crystal, symmetry, method, surface energy [J/m²]
Fe4Ru3Pd (20-21) surface, No. 187, r2SCAN meta-GGA, 2.3